DFT results

compound & symmetry & method & electron effective mass m* [m_0] \\
\hline
Rb3NbSe3Te & Cc, #9 & PBEsol & 1.00 \\